Simulation summary

At the r²SCAN level, an In dangling bond (backed by two As and one O) with added H near the interface of HfO2 on In-terminated InAs(001) (0.2 Å into the InAs from interface 1, the upper cation-terminated (001) face of InAs against HfO2) (remark: one site in one model; this method missed its lab check) shows an In–H bond length in charge state 0 of 1.724 angstrom, a harmonic-approximation In-H stretch wavenumber ν̃ at q = 0 of 1785 cm⁻¹, a fundamental In-H stretch frequency (anharmonic), charge state 0 of 1738 cm⁻¹, a harmonic ω(In-D) at charge state 0 of 1268 cm⁻¹ and an anharmonic In-D stretch wavenumber at charge state 0 of 1244 cm⁻¹.